{"compound": "O interstitial in amorphous In-Ga-O (In:Ga = 2:1)", "system": "at a site where it rests at charge 0 as a peroxide ion, with O bonded to Ga at 2.02 Å, Ga at 2.02 Å, In at 2.30 Å, and O bonded to In at 2.20 Å, In at 2.21 Å, Fermi level at the conduction band minimum, against ½O2", "method": "DD-PBE0", "remark": "a learned potential made the glass; not checked against measurements, and a related check on crystals missed; a single hole may be bound too weakly; one site in one model", "charged-state formation energy (q = -1) [eV]": 0.29}
{"compound": "RhAl", "space_group": "Pm-3m", "system": "free-standing 0.63 nm thick (110) film, 3 atomic layers, with 8 F atoms/nm² adsorbed in an ordered layer on the top face", "method": "RPBE on rescaled r²SCAN geometries", "remark": "this method missed its lab check on elements' work functions", "WF (avg. of top and bottom faces) [eV]": 5.61}
{"compound": "FSG dielectric (SiOF) with [F] = 7 at.% (Si36F8O68)", "system": "reaction Si-F + H2O → Si-OH + HF of one molecule with one Si-F bond, 3 typical bonds, averaged", "method": "rev-vdW-DF2 on r²SCAN+rVV10 geometries", "remark": "the same calculation in r2SCAN+rVV10 missed its lab check on reaction energies; the glass is a bond-switching model", "final-state energy relative to the free reactant molecule and pristine glass (by-product in the gas phase, negative if exoergic) [eV]": 0.28}
{"compound": "Mo3CoB3", "space_group": "Cmcm", "system": "r2SCAN structure, axes a < b < c", "method": "hybrid DFT (HSE06)", "ballistic conductance per unit area across the (111) plane [×10¹⁵ S/m²]": 0.458}
{"compound": "splitting of cyclo[C(CH2CH3)(O)CHCHCHCH] into an ethylcyclopentadienyl ligand and atomic oxygen (all adsorbed) on the (10-15) face of ruthenium", "method": "rev-vdW-DF2", "remark": "not checked against measurements", "reaction energy at infinite separation of the adsorbed species [eV]": -1.41}
{"compound": "pristine Mo(110)", "system": "reaction Et2S2 → C2H5S* + C2H5S* (Et2S2 = diethyl disulfide), 1.12 nm² surface unit cell", "method": "RPBE//r²SCAN+rVV10", "remark": "not checked against measurements", "reaction energy before product desorption, relative to the separated reactants [eV]": -3.89}
{"compound": "(110) surface of silicon with every outermost atom terminated by a single hydrogen atom", "system": "etch step (*Si)(*SiH)2SiH + HBr(g) → (*Si)(*SiH)2SiBr + H2(g) (HBr replacing H), 1.25 nm² supercell", "method": "transition-state theory on HSE06-D3(BJ)//r²SCAN+rVV10", "remark": "r2SCAN+rVV10 missed its lab check on barriers", "base-10 logarithm of the reaction rate in s⁻¹ per unoccupied site, starting from the gaseous reactant at 1 Torr and 25 °C": -15.2, "base-10 logarithm of the reaction rate in s⁻¹ per unoccupied site, starting from the gaseous reactant at 1 Torr and 250 °C": -7.2, "base-10 logarithm of the reaction rate in s⁻¹ per unoccupied site, starting from the gaseous reactant at 1 Torr and 600 °C": -2.9, "common logarithm of the rate coefficient in s⁻¹ for crossing the barrier from the adsorbed state at 25 °C": -8.5, "common logarithm of the rate coefficient in s⁻¹ for crossing the barrier from the adsorbed state at 250 °C": 0.5}
{"compound": "InGaZnO4 quenched into the amorphous state at 270 K ps⁻¹", "system": "Ga atom (bonded to 6 O; 3.51 Å from the defect) at an O vacancy holding one H (charge +1; as H on metal; the missing O was bonded to 2 In and 2 Zn; nearest metals Zn at 1.8 Å, Zn at 1.8 Å, In at 2.6 Å, In at 2.7 Å and Ga at 2.8 Å)", "method": "DFT (r2SCAN)", "remark": "such values missed their lab check; a learned potential made the glass; the sign means little, as η is near 1", "nuclear quadrupole coupling constant C_Q of ⁷¹Ga [MHz]": 8.7, "η_Q": 0.91}